| Crystal | Case | Method | Remark | net Bader charge on Pd at the saddle point of the lowest-barrier jump [e] | Volume assigned to palladium by Bader partitioning at the transition state of the lowest-activation-energy hop [Å³] | Pd magnetic moment at the saddle point of the easiest hop [μ_B] | Minimum Pd–neighbour separation at the saddle point of the most facile hop [Å] |
|---|---|---|---|---|---|---|---|
| interstitially incorporated Pd in amorphous Cu50Ta50 | relaxed from the largest voids, mean over sites | r2SCAN meta-GGA | a learned potential made the glass | -0.93 | 17.9 | 0 | 2.43 |